Calculated properties

We ran r2SCAN+rVV10 on CuAlBr₄ (cuprous aluminum tetrabromide) (space group P4̄2c, no. 112) and found that its net spin moment is 0.00 Bohr magnetons per atom.
When Nb₅Sb₄ (space group I4/m, no. 87) is calculated with r2SCAN+rVV10, the bulk modulus B is 106 GPa.
When CuPt-ordered InSb₀.₅As₀.₅ is calculated with r2SCAN+rVV10, harmonic, the r2SCAN frequency of the softest cell-doubling mode (imaginary shown as negative) is 29 cm^-1, the r2SCAN maximum zone-center phonon frequency without the nonanalytic correction is 208 cm^-1, the lowest Γ-point optical phonon frequency (r2SCAN, negative if imaginary) is 36 cm^-1, the average phonon frequency (r2SCAN) is 130 cm^-1, the phonon zero-point energy computed with the r2SCAN functional is 24.3 meV atom⁻¹ and the band-edge frequency ratio f_upper/f_lower of the first phononic bandgap calculated with r2SCAN (1 if no gap exists) is 1.
We ran r2SCAN, Reuss's bound at 300 K on Mg₂Si₂As₃P (space group C2, no. 5) and found that its r2SCAN-calculated K_Reuss at 300 K is 66.4 GPa.
When CaLaCu₄ (space group Immm, no. 71) is calculated with r2SCAN meta-GGA, the modulus of rigidity (G) is 18 GPa and the tensile modulus is 49 GPa.
We ran r2SCAN, from the optical spectrum on CaCu3Ga2 (space group Cmmm) and found that its Drude plasma frequency is 6.29 eV.
We ran r2SCAN meta-GGA on the (0001) surface of Hf₃Co₈Ga (space group R3m, no. 160) and found that its surface energy σ is 2.06 J m⁻².
When CaPbO3 (space group Pnma) is calculated with G0W0 with spin-orbit coupling, the calculated bandgap is 1.92 eV.
When Ag2HgSnTeSe3 (space group Cm) is calculated with HSE06 hybrid DFT, the net spin moment is 0.00 Bohr magnetons per atom.
When AgNiPd₂O₆ (space group C2/m, no. 12) is calculated with r2SCAN meta-GGA, the net spin moment is 0.00 Bohr magnetons per atom.
We ran r2SCAN meta-GGA on Fe₂CrAl (space group F4̄3m, no. 216) and found that its formation enthalpy is -0.04 eV atom⁻¹.
We ran HSE06 hybrid DFT on PbLu₂Se₄ (space group Pnma, no. 62) and found that its net spin moment is 0.00 Bohr magnetons per atom.